We ran rev-vdW-DF2 on atomic O adsorbate on Si-terminated tetragonal MoSi2(112) with a preadsorbed CO density of 9.7 per nm² (cell cross-section 1.24 nm^2) (remark: the surface itself rearranges; an adsorbed state may be short-lived; the layer has a lower arrangement that the search missed; may include a further rebuilding of the surface) and found that its shortest bond from adsorbate O to surface Si is 1.70 Å. When EtOH adsorbed on bare Si(111), with adatoms and rest atoms (2×2) (adsorbed without dissociation, 0.65/nm²) is calculated with r²SCAN+rVV10, the shortest bond from adsorbate O to surface Si is 2.00 Å, the largest change in C-O bond length on adsorption is 0.057 Å and the largest change in O-H bond length on adsorption is 0.010 Å.